Simulation summary

Compound; Symmetry; System; Theory; Remark; Result
InCdTiCl6; P312; -; PBEsol; -; "elastic stiffness coefficient c44 7.91 GPa; highest spin magnetic moment among all atomic sites 0.805 μB; isotropic Poisson ratio (VRH) 0.337; longitudinal wave velocity of the polycrystalline aggregate 2.951 km/s; speed of sound (shear waves, polycrystal) 1.462 km/s; Debye characteristic temperature from elastic data 161.6 K"
Mn2SnF6; P-31m; -; r2SCAN+rVV10; -; highest spin magnetic moment among all atomic sites 4.435 μB
LaPd2Hg2; Fmmm; -; PBEsol; -; bulk modulus 96 GPa
CoTiRhSe4; Cm; (010) slab, film 7.0 angstroms in thickness; r2SCAN; -; electron affinity (EA) 5.03 eV
Zr6SiSb2; P-62m; (10-10) slab, film 19.5 angstroms in thickness; HSE06; -; work function Φ 3.77 eV
Ti2Sn3S4Se6; Cm; 2D form, thickness of 2 layers; vdW-DF-cx; -; cleavage energy 0.33 J/m^2
Co4InSe8; F-43m; substitutional Bi on the In site, sublattice concentration 1/4; r2SCAN+SOC; doubtful: it includes the strain energy of another functional's geometry; ΔE_sub 1.59 eV
Fe3Pt4Ni2; C2/m; (100) slab, film 7.8 angstroms in thickness; AM05; doubtful: it includes the strain energy of another functional's geometry; surface energy γ 2.63 J/m^2
Sr2PtZn; P21/m; (010) surface, 8.8 Å film; HSE06; doubtful: it includes the strain energy of another functional's geometry; surface energy γ 0.59 J/m^2
SnGe2C3Si2; P1; -; r2SCAN; doubtful: the gap is so narrow that the bands may be inverted; harmonic average of the effective mass of holes over crystal directions 0.216 m_0
MgPtAs; F-43m; neutral As-on-Pt antisite, 48-atom cell; PBEsol; doubtful; electronic DOS in a window of about ±0.4 eV centered on the Fermi energy 0.361 states/eV per atom
Ta8Ir; I4/mmm; -; HSE06; -; electronic DOS in a window of about ±0.2 eV centered on the Fermi energy 0.732 states/eV per atom
TaFe; Pm-3m; neutral Ta vacancy defect, Ta-rich case, periodic cell with 32 atoms; PBEsol; -; defect formation enthalpy ΔH_f 2.66 eV
Ta3W3B4; C2; neutral B vacancy defect (site 2 of 3), calculated in a cell of 30 atoms; r2SCAN; -; maximum host-atom displacement 0.059 angstrom
RaAg2SiSe4; I222; (001) slab, film 12.5 angstroms in thickness; HLE16; -; electron affinity (EA) 4.07 eV
SrMn2C2; I4/mmm; (100) slab, film 3.5 angstroms in thickness; r2SCAN; -; magnetization M 0.55 Bohr magnetons per atom
Zr2TiN2; C2/m; -; r2SCAN+rVV10; -; electronic DOS in a window of about ±0.4 eV centered on the Fermi energy 0.413 states/eV per atom
NbRh; Pmma; substitutional Pt on the Rh site (site 2 of 2), sublattice concentration 1/12; r2SCAN+rVV10; doubtful: it includes the strain energy of another functional's geometry; ΔE_sub -0.62 eV
ZrWMo2S8; P3m1; substitutional Bi on the Mo site (site 2 of 2), sublattice concentration 1/8; HSE06; doubtful: it includes the strain energy of another functional's geometry; ΔE_sub 6.01 eV
RuB; Immm; (100) slab, film 8.7 angstroms in thickness; r2SCAN+SOC; -; electronic DOS in a window of about ±0.2 eV centered on the Fermi energy 0.412 states/eV per atom
AgMnBr3; C2/m; -; r2SCAN; -; "harmonic average of the effective mass of holes over crystal directions 1.208 m_0; highest spin magnetic moment among all atomic sites 4.616 μB"
Y4PdAg2Ga; R-3m; -; PET-OMAD-S (machine-learned potential); -; mean atomic volume 22.1 Å3/atom
Zr3Hf3GeSi2; P-62m; -; MS-B86bl; doubtful: it includes the strain energy of another functional's geometry; E_f -0.72 eV/atom
dehydroxylated pyrophyllite (Al2Si4O11); P-1; 2D form, layer number N = 1; HSE06+D3; -; electron affinity (EA) 1.85 eV